Calculated properties

r2SCAN ΔSCF on HSE06 geometries predicts that an O atom (bonded to 1 O at 1.45 Å and 2 Hf at 2.21 to 2.24 Å; 2.8 Å from the defect's centre; 3.0 Å into the amorphous HfO2 from the interface) at interstitial O (charge +2; 1.8 Å into the amorphous HfO2 from the interface) in a stack of amorphous SiO2 capped with amorphous HfO2 (remark: atoms' shifts narrowly missed their lab check; one small model of the interface; includes a wider rearrangement of the stack; atoms move off their sites; a final state kept from drawing electrons into an empty level) has a core-level shift (CLS) of O 1s from its mean binding energy inside the pristine (defect-free) amorphous HfO2 of 3.17 eV. r2SCAN+rVV10 gives the reaction Zn-O + NH3 → Zn-NH2 + H-O of one molecule with one Zn-O bond in amorphous phase of ZnSnO3 (at one 1.96 Å bond picked for a low product, with the attacked Zn bonded to 4 O, and the leaving O to 3 Zn and 1 Sn at angles of 98°, 109° and 148° to the bond, before the molecule comes) (remark: a learned potential made the glass) a q_Bader(attacked Zn) of 1.31 e and a QTAIM charge of the leaving O atom of -1.26 e.